crystal  space group  method  result
InAgTlCl₆  C2  r2SCAN+rVV10  V_zz(Tl) -2.95 ×10²¹ V/m²; Tl quadrupolar asymmetry parameter η_Q 0.33; V_zz(Ag) -8.78 ×10²¹ V/m²; Ag quadrupolar asymmetry parameter η_Q 0.10; V_zz(In) -3.95 ×10²¹ V/m²; In quadrupolar asymmetry parameter η_Q 0.73
RuSmGe  Pnma  r²SCAN  mean Bader basin volume V_Bader of Sm 18.2 Å^3; mean Bader basin volume V_Bader of Ru 20.8 Å^3; mean Bader basin volume V_Bader of Ge 18.8 Å^3
Pt₂Pd₂P  Ccc2  r²SCAN  free-carrier plasma energy without interband screening 3.22 eV; lowest principal unscreened plasma frequency 2.50 eV; energy of the lowest plasmon mode 22.46 eV; quasi-static Q_LSPR (−ε_1/ε_2) at 633 nm 0.28; total solar absorptance of an opaque surface 40 %; luminous transmittance of a 10 nm thick film 26 %
Al₁₄Ru  P4₂/mnm  r²SCAN  real permittivity ε′ at 633 nm -38; optical dielectric constant (imaginary part, 633 nm) 39
lutetium metaphosphate  Cc  r²SCAN  [101̄] hole mass 2.9 m₀; m_h* (22° from c*) 14 m₀; effective mass of holes in the b direction 23 m₀
SnRhNiLaP  P4/nmm  r²SCAN  lanthanum 5d density of states at the Fermi energy per eV per lanthanum atom 0.58; lanthanum 4f density of states at the Fermi energy per eV per lanthanum atom 0.088; nickel 3d density of states at the Fermi energy per eV per nickel atom 0.43; rhodium 4d density of states at the Fermi energy per eV per rhodium atom 0.98; tin 5s density of states at the Fermi energy per eV per tin atom 0.053; tin 5p density of states at the Fermi energy per eV per tin atom 0.21
Pd₃Sc₂Si  P6₃/mmc  r²SCAN  real permittivity ε′ at 633 nm -2.0; optical dielectric constant (imaginary part, 633 nm) 22
Zn₃Pt₂RhZrY₂  Amm2  r²SCAN  atomic volume 18.7 Å^3/atom